DFT-r2SCAN predicts that tellurium on the oxygen site in wurtzite ZnO (charge-state-specific ground-state geometry) (remark: not checked against measurements) has a lowest principal elastic dipole moment at charge 0 (positive sign: defect expands the lattice) of 19.7 eV, an intermediate principal elastic dipole component, charge 0 (sign convention: positive = expansive) of 19.7 eV and a maximum eigenvalue of the elastic dipole tensor P_ij for q = 0 (positive = expansive) of 19.8 eV.

DFT-r2SCAN predicts that a near-interface Si dangling bond with two C and one N back-bonds at nitrided SiO2 on 4H-SiC(11-20) (0.6 Å into the 4H-SiC from interface 1, total charge 0, reaction: Si-H + NH3 → Si-NH2 + H2) (remark: one path at one site in one model; the bonds that change differ from those named; only H's modes are counted, with one too many at the saddle; not checked against measurements) has a zero-point energy correction to the forward activation energy, with hydrogen of -0.004 eV, a zero-point energy contribution to the forward reaction barrier for deuterium of -0.003 eV, a ΔE_ZPE,rev (H) of 0.175 eV and a ΔZPE of the reverse barrier with deuterium of 0.124 eV.

TASK predicts that V_Si near the interface of HfO2 over SiO2 on Si(110) (in Si, 6.5 Å from interface 1 (upper Si(110) face in contact with SiO2), site coordinated by 4 Si) (remark: one site in one model; a nearby site is lower; a lower state of another sort isn't counted; the same calculation in HSE06 missed its lab check) has an E(-1/-2) − E_V, with E_V of Si of 0.74 eV.

DFT-r2SCAN predicts that a Zn atom (bonded to 5 O; 3.57 Å from the defect) at an O vacancy with one H 3.7 Å away (charge -1; as H on metal; the missing O was bonded to 1 Ga and 3 Zn; the metals nearest to the vacant site are Ga at 1.3 Å, Ga at 1.7 Å, Zn at 2.3 Å, Zn at 3.3 Å and Zn at 3.4 Å) in amorphous phase of In-Ga-Zn-O with 1:3:6 cation stoichiometry (remark: such values missed their lab check; a learned potential made the glass; metals trap two of the electrons, and in HSE06 such forms are almost never as stable as charge +1) has a ⁶⁷Zn quadrupole coupling constant (C_Q) of -25.3 MHz and a quadrupolar asymmetry of 0.41.